amorphous Ga-Zn-O with Ga:Zn = 2:1, Ga atom (neighbours O at 1.87, 1.92, 1.96 and 2.08 Å; H at 1.61 Å; nearest metal Zn at 2.86 Å; 1.61 Å from the defect) at an O vacancy with one H 2.5 Å away (charge -1; as H on metal; the missing O was bonded to 2 Ga and 2 Zn; the metals nearest to the vacant site are Zn at 1.6 Å, Ga at 2.1 Å, Ga at 2.2 Å, Zn at 2.4 Å and Ga at 3.6 Å) | r2SCAN (remark: such values missed their lab check; a learned potential made the glass; metals trap two of the electrons) | ⁷¹Ga C_Q -21.5 MHz | asymmetry η$_Q$ of the quadrupole coupling tensor 0.76
O vacancy close to the SiO$_2$/Al$_{0.25}$Ga$_{0.75}$N interface for the two polar orientations of Al$_{0.25}$Ga$_{0.75}$N, 5.9 Å into the amorphous SiO2 from interface 1, the metal face, (0001), of Al0.25Ga0.75N against SiO2, total charge 0, reaction: among the atoms of Si-Si + a free H atom, a step that forms Si-H | r2SCAN (remark: one path at one site in one model; a more direct path may be much lower; the start was held apart, and is no minimum; a doubtful saddle; no saddle lies above both ends; not checked against measurements) | forward barrier height 0.00 eV
BN [F-43m], interstitial Al, charge +1, no free-carrier scattering | HSE06 (partly with r²SCAN force constants) + T-matrix and Boltzmann transport (remark: the same calculation in r2SCAN missed its lab check on dopants that give free carriers; the defect's scattering is probably a little low; from a small supercell, whose images affect the defect strongly) | κ$_{lat}$(300 K) at a defect concentration of 1×10¹⁷ cm⁻³ 898 W m-1 K-1 | 300 K lattice thermal conductivity at a defect density of 1E18 cm-3 840 W m-1 K-1 | κ$_{lat}$(300 K) at a defect concentration of 1×10¹⁹ cm⁻³ 585 W m-1 K-1 | κ$_L$ at 300 K with 1 × 10²⁰ defects/cm³ 237 W m-1 K-1
gas-phase dissociative electron attachment e⁻ + CoCp(CO)(thf) → CoCp(thf)⁻ (as loosely held pieces) + CO, thf: tetrahydrofuran | PBE0-D3(BJ)//ωB97X-D3(BJ) (remark: not checked against measurements; a ground state's spin is unsure) | 0 K thermochemical limit for the reaction 1.63 eV
B1 MgO, Mg vacancy paired with a substitutional Na impurity at the Mg site, charge +1, spin 2, about C2v symmetry, nucleus: Mg with 6 O at 2.00 to 2.23 Å, 4.7 Å from the atom with the most spin, mean of 2 alike | HSE06 | e²qQ/h for ²⁵Mg 5.20 MHz | asymmetry of the EFG tensor 0.20 | Voronoi spin population of the atom 0.006 electrons | net s-electron spin within the atom's projector augmented-wave sphere -0.002 electrons | p-orbital spin population in the atom's PAW sphere 0.001 electrons | atomic d spin population ρ$_d$ (PAW sphere) 0.002 electrons
amorphous In-Ga-O with In:Ga = 1:2, O atom (bonded to 1 In and 2 Ga; 3.43 Å from the defect) at interstitial H (charge +1; as a hydroxyl; nearest metals Ga at 2.4 Å, Ga at 2.5 Å, In at 3.0 Å, Ga at 3.2 Å and Ga at 3.3 Å) | r2SCAN (remark: not checked against measurements; a learned potential made the glass; includes a lasting rearrangement of the glass; without the cell's charged background, about 0.2 eV higher per unit of positive charge; with the core hole its sign may differ) | O 1s XPS binding energy shift (initial-state approximation) referenced to the mean of all O sites in the defect-free film -0.44 eV | ΔE$_B$(O 1s, initial state) with respect to the same site in the defect-free cell -0.17 eV
gas-phase abstraction Sc(MeCp)3 + CH3 → Sc(cyclo[C(CH2)CHCHCHCH])(MeCp)2 + CH4 | ωB97M-V//ωB97X-D3(BJ) (remark: this method missed its lab check on transition metals' reaction enthalpies) | ΔH$_r$(T = 298 K) -89.1 kJ/mol | molar Gibbs energy change on reaction at 100 °C and a pressure of 1 bar -86.3 kJ/mol | molar Gibbs energy change on reaction at 200 °C and a pressure of 1 bar -85.6 kJ/mol | molar Gibbs energy change on reaction at 300 °C and a pressure of 1 bar -84.9 kJ/mol | molar Gibbs energy change on reaction at 400 °C and a pressure of 1 bar -84.1 kJ/mol
clean Ge(001)-2×1, strained by −3.0% in its plane, neutral Ga atom on Ge's site, 1.20 nm² cell | r²SCAN+rVV10 (remark: this method missed its lab check) | sixth-layer segregation energy, referenced to the ninth layer, negative if favourable -0.01 eV
hydroxylated monoclinic HfO2(-111), with 2.3 terminal OH and 2.3 bridging OH per nm², C atom (in C8H13HfO; bonded to 3 H and C) of the adsorbed product of the step O-H* + Hf(MeCp)2Me(OMe) → O-Hf(MeCp)Me(OMe)* + MeCpH, coverage 0.76 per nm² | r²SCAN ΔSCF on r²SCAN+rVV10 geometries (remark: not checked against measurements; the product may have lower forms) | core-level C 1s binding-energy shift (relative to C bonded to 3 H and C in gaseous Hf(MeCp)2Me(OMe)) -0.34 eV | initial-state part of the C 1s shift (relative to C bonded to 3 H and C in gaseous Hf(MeCp)2Me(OMe)) 0.46 eV
CH$_3$CHI on Ru(0001) with 2.9 preadsorbed PF$_3$ per nm², 1.02 nm² cell | rev-vdW-DF2 (remark: an adsorbed state may be short-lived) | minimum adsorbate–surface H–Ru distance 1.99 Å | minimum adsorbate–surface I–Ru distance 2.66 Å | maximum C–H bond distance in the adsorbate 1.22 Å | d(C–C) in the adsorbate 1.42 Å | d(C–I) in the adsorbate 2.09 Å
wurtzite AlN [P63mc], Li on Al's site next to a vacancy of N, charge 0, spin 1/2, about Cs symmetry, nucleus: Al with 3 N at 1.82 to 1.84 Å, 3.45 Å from the atom with the most spin | PBEsol on HSE06 geometries | e²qQ/h of ²⁷Al 25.9 MHz | Voronoi spin population of the atom 0.142 electrons
amorphous Ga-Zn-O with Ga:Zn = 5:1, Ga atom (neighbours O at 1.82, 1.86 and 1.87 Å; nearest metal Ga at 3.13 Å; 1.76 Å from the defect) with the most spin in its sphere at an O vacancy with one H 2.3 Å away (charge 0; as H on metal; the missing O was bonded to 3 Ga; the metals nearest to the vacant site are Ga at 1.8 Å, Ga at 2.0 Å, Ga at 2.2 Å, Ga at 3.1 Å and Zn at 3.4 Å) | LAK on r²SCAN geometries (remark: not checked against measurements; a learned potential made the glass; the isotropic part lacks core polarization; this form is never the stable one in HSE06) | isotropic ⁶⁹Ga hyperfine interaction A$_{iso}$ 1999 MHz | principal hyperfine parameter A$_{ii}$(⁶⁹Ga), smallest by absolute value 1919 MHz | principal ⁶⁹Ga HFCC (middle in magnitude) 1920 MHz | largest-magnitude principal value of the ⁶⁹Ga hyperfine tensor 2158 MHz
Sc/F co-doped BaTiO$_3$ perovskite (1 Sc replacing Ti and 1 F replacing O per 8 f.u.), lowest arrangement found, stress-free, space group Cm, pseudocubic axes a ≤ b ≤ c, single domain at 0 K and fixed strain | LDA (remark: the same calculation in r2SCAN+rVV10 missed its lab check; the cell is polar, so this may be a frozen ferroelectric's response) | smallest principal value of the zero-frequency dielectric tensor 35.1 | second-largest principal static dielectric constant 81.2 | maximum principal static relative permittivity 103
gas-phase formation of Si(CH$_3$)(NH$_2$)$_3$ and CH$_4$ from Si(CH$_3$)$_2$(NH$_2$)$_2$ and NH$_3$ by protonolysis | ωB97X-D3(BJ) | interatomic distance R(Si-N) of the newly created bond in the first product 1.72 Å | Mayer bond order of the new Si-N bond in the first product 1.21 | Hirshfeld atomic charge of silicon in product 1 0.45 e | newly formed H–C bond distance in product 2 1.10 Å | MBO of the newly formed H–C bond in product 2 1.00
elementary step CoH(PF$_3$)$_4$* → Co(PF$_3$)$_4$* + H* on the Si-terminated (111) surface of CoSi$_2$ at a preadsorbed Si coverage of 6.1 nm⁻², 1.49 nm² cell | r²SCAN+rVV10//rev-vdW-DF2 (remark: the same calculation in rev-vdW-DF2 missed its lab check on clean surfaces' barriers; the surface itself rearranges; the barrier may be too low, as DFT didn't follow the whole path) | E$_a$ of the reverse step, with the products adsorbed apart as the reference 2.12 eV
amorphous TiO2, reaction Ti-O + H2S → Ti-SH + H-O of one molecule with one Ti-O bond, at one 2.08 Å bond picked for a low transition state and for a low product, with the attacked Ti bonded to 5 O, and the leaving O to 2 Ti at an angle of 143° to the bond | r²SCAN+rVV10 (remark: a learned potential made the glass; other bonds change too; the attacked bond doesn't fully break; includes a lasting rearrangement of the glass) | zero-point energy correction to the transition-state energy relative to the free gas and the empty glass 0.01 eV | zero-point vibrational energy correction to the reaction energy (isolated molecule and bare glass as reactants) 0.15 eV